Simulation summary

- EuMg(CO3)2 in R-3, No. 148, 151Eu Mössbauer spectroscopy: r2SCAN chemical isomer shift of europium with respect to EuF3 -14.6 mm/s, Eu quadrupole coupling constant -6.92 mm/s, Eu-site Vzz -5.50 ×10²¹ V/m², EFG asymmetry parameter η at the Eu site 0.00
- Eu2O2(SO4) in C2/c, 151Eu Mössbauer spectrum: r2SCAN chemical isomer shift of europium with respect to EuF3 0.7 mm/s
- EuIn2P2 in P63/mmc, 151Eu Mössbauer spectrum: r2SCAN+rVV10 chemical isomer shift of europium with respect to EuF3 -10.3 mm/s, Eu quadrupole coupling constant 3.79 mm/s, Eu-site Vzz 3.01 ×10²¹ V/m², EFG asymmetry parameter η at the Eu site 0.00
- EuNb2V2O11 in R-3m, No. 166, 151Eu Mössbauer spectroscopy: r2SCAN chemical isomer shift of europium with respect to EuF3 -11.2 mm/s, Eu quadrupole coupling constant -32.02 mm/s, Eu-site Vzz -25.5 ×10²¹ V/m², EFG asymmetry parameter η at the Eu site 0.07